DFT results

Formula & Case & Theory & Remark & Length of the O–Si bond [angstrom] & Oxygen–antimony bond distance to the adsorbate [angstrom] \\
\hline
α-cristobalite SiO$_2$(101) slab with single (Q3) silanols at a coverage of 4.9 nm⁻² & surface O atom (bonded to Si, and to Sb of the adsorbate; 0.3 Å below the adsorbate-free surface's top heavy atom) beside the adsorbed product of the step O-Sb(OEt)2* + H → O-Sb(OEt)* + EtOH (earlier: Sb(OEt)3 binds at O-H and loses OEt as EtOH), at a coverage of 0.61/nm² & r²SCAN+rVV10 & the product may have lower forms & 1.61 & 1.98 \\